MoSe2 (0001) on top of CaO (100) by r²SCAN+rVV10 with HSE06 band edges → VBM of MoSe2 relative to CaO 0.187 eV, CBM of MoSe2 relative to CaO -3.72 eV
Fm-3m NaBr(100) on I4/m Ba2CaWO6(001) by r²SCAN+rVV10 with HSE06 band edges → VBM of NaBr relative to Ba2CaWO6 -0.380 eV, CBM of NaBr relative to Ba2CaWO6 0.712 eV
P42/mnm SnO2(100) on C2/c Nb2O5(100), fit 3 by r²SCAN+rVV10 with HSE06 band edges → VBM of SnO2 relative to Nb2O5 -0.475 eV, CBM of SnO2 relative to Nb2O5 -1.73 eV
Fm-3m SrCl2(110) on P21/c LaVO4(001) by r²SCAN+rVV10 with HSE06 band edges → VBM of SrCl2 relative to LaVO4 0.453 eV, CBM of SrCl2 relative to LaVO4 1.98 eV
I4/mmm KrF2(112) on Pnma AlO2H(100) by r²SCAN+rVV10 with HSE06 band edges → VBM of KrF2 relative to AlO2H -2.59 eV, CBM of KrF2 relative to AlO2H -5.80 eV
Bi2Te2Se (0001) on top of Bi2Te3 (0001) by r²SCAN+rVV10 with HSE06 band edges → VBM of Bi2Te2Se relative to Bi2Te3 -0.0246 eV, CBM of Bi2Te2Se relative to Bi2Te3 0.0102 eV
GaGeTe (0001) on top of Dy2O2Te (102) by r²SCAN+rVV10 with HSE06 band edges (remark: 4f levels left out) → VBM of GaGeTe relative to Dy2O2Te -0.330 eV, CBM of GaGeTe relative to Dy2O2Te -1.19 eV
MgB7 (011) on top of cubic CdSe (110) by r²SCAN+rVV10 with HSE06 band edges → VBM of MgB7 relative to CdSe 1.08 eV, CBM of MgB7 relative to CdSe 1.85 eV
MnF2 (100) on top of tetragonal BaTiO3 (110) by r²SCAN+rVV10 with HSE06 band edges → VBM of MnF2 relative to BaTiO3 0.0408 eV, CBM of MnF2 relative to BaTiO3 1.57 eV
AlP (110) on top of CuAlS2 (101) by r²SCAN+rVV10 with HSE06 band edges → VBM of AlP relative to CuAlS2 0.00541 eV, CBM of AlP relative to CuAlS2 -0.865 eV
SiC2N4 (110) on top of CuInS2 (110) by r²SCAN+rVV10 with HSE06 band edges → VBM of SiC2N4 relative to CuInS2 -2.43 eV, CBM of SiC2N4 relative to CuInS2 1.95 eV
Pnma SrSnO3(010) on P4mm BaTiO3(100) by r²SCAN+rVV10 with HSE06 band edges → VBM of SrSnO3 relative to BaTiO3 -0.487 eV, CBM of SrSnO3 relative to BaTiO3 -0.198 eV
GaP (110) on top of ZnSnF6 (01-12) by r²SCAN+rVV10 with HSE06 band edges → VBM of GaP relative to ZnSnF6 4.69 eV, CBM of GaP relative to ZnSnF6 0.579 eV
CsH (100) on top of Ge2Sb2Te5 (0001) by r²SCAN+rVV10 with HSE06 band edges → VBM of CsH relative to Ge2Sb2Te5 0.0821 eV, CBM of CsH relative to Ge2Sb2Te5 2.97 eV
ZnF2 (100) on top of ZnSe (110) by r²SCAN+rVV10 with HSE06 band edges → VBM of ZnF2 relative to ZnSe -3.76 eV, CBM of ZnF2 relative to ZnSe 0.0543 eV
NaCl (100) on top of BaTe (100) by r²SCAN+rVV10 with HSE06 band edges → VBM of NaCl relative to BaTe -3.43 eV, CBM of NaCl relative to BaTe 1.21 eV
MgBr2 (0001) on top of SrO (100) by r²SCAN+rVV10 with HSE06 band edges → VBM of MgBr2 relative to SrO -3.19 eV, CBM of MgBr2 relative to SrO -2.51 eV
LiCl (100) on top of Ba2ZrO4 (001) by r²SCAN+rVV10 with HSE06 band edges → VBM of LiCl relative to Ba2ZrO4 -0.332 eV, CBM of LiCl relative to Ba2ZrO4 2.95 eV
NaCl (100) on top of Ba3As2O8 (01-12) by r²SCAN+rVV10 with HSE06 band edges → VBM of NaCl relative to Ba3As2O8 0.116 eV, CBM of NaCl relative to Ba3As2O8 0.532 eV
MgB7 (001) on top of GeSe (001) by r²SCAN+rVV10 with HSE06 band edges → VBM of MgB7 relative to GeSe -0.686 eV, CBM of MgB7 relative to GeSe 0.135 eV
RbF (100) on top of CaHI (001) by r²SCAN+rVV10 with HSE06 band edges → VBM of RbF relative to CaHI -1.22 eV, CBM of RbF relative to CaHI 2.60 eV
CaF2 (111) on top of HfSe2 (0001) by r²SCAN+rVV10 with HSE06 band edges → VBM of CaF2 relative to HfSe2 -3.74 eV, CBM of CaF2 relative to HfSe2 4.76 eV
NaF (100) on top of CdP2 (010) by r²SCAN+rVV10 with HSE06 band edges → VBM of NaF relative to CdP2 -5.04 eV, CBM of NaF relative to CdP2 1.68 eV
KCl (110) on top of RbHoSe2 (10-14) by r²SCAN+rVV10 with HSE06 band edges (remark: 4f levels left out) → VBM of KCl relative to RbHoSe2 -3.05 eV, CBM of KCl relative to RbHoSe2 0.981 eV
TeO3 (01-12) on top of 4H SiC (11-20) by r²SCAN+rVV10 with HSE06 band edges → VBM of TeO3 relative to SiC -1.86 eV, CBM of TeO3 relative to SiC -1.86 eV
MgCl2 (0001) on top of LiCl (100) by r²SCAN+rVV10 with HSE06 band edges → VBM of MgCl2 relative to LiCl -0.973 eV, CBM of MgCl2 relative to LiCl -1.86 eV
Pbam PbZrO3(001) on I4mm Pb2ZrTiO6(110) [perovskite (100)] by r²SCAN+rVV10 with HSE06 band edges → VBM of PbZrO3 relative to Pb2ZrTiO6 -0.130 eV
LiBr (100) on top of TlInS2 (10-10), fit 2 by r²SCAN+rVV10 with HSE06 band edges → VBM of LiBr relative to TlInS2 -1.46 eV, CBM of LiBr relative to TlInS2 3.89 eV
KMgF3 (100) on top of BiOCl (001) by r²SCAN+rVV10 with HSE06 band edges → VBM of KMgF3 relative to BiOCl -0.629 eV, CBM of KMgF3 relative to BiOCl 5.81 eV
ZnO (10-10) on top of TaON (100) by r²SCAN+rVV10 with HSE06 band edges → VBM of ZnO relative to TaON 0.468 eV, CBM of ZnO relative to TaON -0.0878 eV
rhombohedral Al2O3 (0001) on top of InSb (111)A by r²SCAN+rVV10 with HSE06 band edges → VBM of Al2O3 relative to InSb -2.55 eV, CBM of Al2O3 relative to InSb 5.56 eV
KF (100) on top of WS2 (0001) by r²SCAN+rVV10 with HSE06 band edges → VBM of KF relative to WS2 -2.60 eV, CBM of KF relative to WS2 4.30 eV